| formula | space group | system | theory | solution energy of Al on the B site [eV] | E_sol(Al_B) at the solubility limit [eV] | ΔV per Al-for-B substitution [Å³] | binding energy E_bind of the Al–vacancy pair (Al on the B sublattice) [eV] |
|---|---|---|---|---|---|---|---|
| AlB2-type TiB2 | P6/mmm | dilute Al solute | DFT-r2SCAN | 3.08 | 3.67 | 11.6 | 2.52 |